Computed values

Sr2Sn (Fm-3m) | PBEsol+SOC | reciprocal of the direction-averaged inverse hole effective mass: 0.430 m_0
C2 Cl4 Lu3 Sc1 (Pm) | rVV10 (remark: doubtful: it relaxed to a cell whose proportions differ from the given one's by over 8%) | reciprocal of the direction-averaged inverse hole effective mass: 0.908 m_0 | Voigt–Reuss–Hill shear modulus: 27.64 GPa | E_Hill: 69.30 GPa | Γ-point frequency of the computational cell's topmost phonon branch: 550.9 cm⁻¹ | mixing enthalpy with respect to R-3m Lu2CCl2 and R-3m Sc2CCl2: 6.112 meV atom⁻¹ | isotropic Poisson ratio (VRH): 0.254